Within PBE, the w-BN (11-20) surface (8.9 Å thick film) is found to have an electron affinity of 2.79 eV. Experimentally, BN (cubic, F-43m) has an electron affinity of -0.3 eV.